{"compound": "alpha-aluminum oxide", "space_group": "R-3c, #167", "system": "Sb_{Al} center, most stable configuration of each charge state", "method": "DD-r²SCAN", "remark": "not checked against measurements", "lowest principal value of the force dipole tensor at defect charge q = 0 (positive when it dilates the crystal) [eV]": 13.8, "median of the three elastic dipole tensor eigenvalues for the defect with charge 0 (positive when the crystal tends to expand) [eV]": 29.3, "elastic dipole tensor, max. principal value (q = 0, > 0 for expansion) [eV]": 29.3}
{"compound": "TiSi2", "space_group": "Fddd", "system": "free-standing 1.7 nm thick (001) film, with a the shortest axis and c the longest, 8 atomic layers, with 5.1 N atoms/nm² adsorbed in an ordered layer on the top face", "method": "RPBE on rescaled r²SCAN geometries", "remark": "functionals differ widely on its moments", "DOS(EF) normalised by the number of atoms in the conductor [states/(eV atom)]": 0.520}
{"compound": "SiC", "space_group": "P63mc", "system": "4H polytype, in shear on (10-10) along [0001], other stresses relaxed", "method": "r2SCAN", "lowest phonon frequency at 28% shear strain (small-supercell wavevectors, translational modes excluded, negative if imaginary) [THz]": 3.43}
{"compound": "lone Mo adatom on the Sn-alloyed Ru(0001) surface, with Sn in 25% of top-layer sites", "method": "PBEsol", "remark": "the added element's arrangement is assumed", "exchange-reaction energy with a surface atom [eV]": -1.798}